Simulation summary

When a (100) slab of BaSiTe$_3$ (P-1) (5.6 Å slab) is calculated with hybrid DFT (HSE06), the electron affinity χ is 3.4 eV.